1. amorphous SiO2 with 1.4 free OH per nm², one impact of a neutral 25 eV Ne atom, incident along the normal, on a line that passes 0.34 Å from O 0.6 Å below the top and 1.46 Å from Si 1.2 Å below the top, slab at 0 K, depths below the host's highest atom, negative above it: r2SCAN molecular dynamics (remark: one trajectory, not a mean; a learned potential made the glass) depth of the projectile (at 41.5 fs) 0.05 Å, depth of the projectile (at 53.5 fs) 0.12 Å, depth of the projectile (at 101.5 fs) 0.37 Å, depth of the projectile (at 152.5 fs) 0.74 Å, depth of the projectile (at 246.5 fs) 0.62 Å, depth of the projectile (at 324.9 fs) -0.94 Å
2. monoclinic HfO2 [P21/c], Mg on Hf's site next to Zr on Hf's site, charge -1, spin 1/2, about C1 symmetry, nucleus: Hf with 7 O at 2.04 to 2.23 Å, 2.23 Å from the atom with the most spin: PBEsol on HSE06 geometries (remark: this charge is never the stable one) net spin on the atom (in its Voronoi cell) -0.010 electrons